Calculated properties

When R-3m RbNdO2(10-14) on P212121 As2O5(100) is calculated with r2SCAN+rVV10, the interfacial work of separation is 1.29 J/m2, the shortest film–substrate distance is 2.42 Å and the interface dipole is -3.02 eV.
We ran r²SCAN on tetragonal Ta4NiP (space group P4/mcc) and found that its ρ is 14.60 g/cc, its energy above the convex hull of competing phases is 129 meV atom⁻¹, its cohesion energy is 7.15 eV atom⁻¹ and its Fermi-level density of states is 0.65 per eV per atom.
We ran r2SCAN+rVV10 with HSE06 band edges on Pm-3m TiRu(100) on a Fm-3m CaO(100) substrate (remark: this method failed a lab check: a barrier's change between two metals on one substrate) and found that its n-type barrier height is 1.83 eV and its p-type barrier height is 3.48 eV.
When monoclinic In3ClF2 (space group P21/m) is calculated with HSE06 with spin-orbit coupling where it matters, averaged at 300 K, the avg. m_h* at the HSE06 level is 0.46 m_e.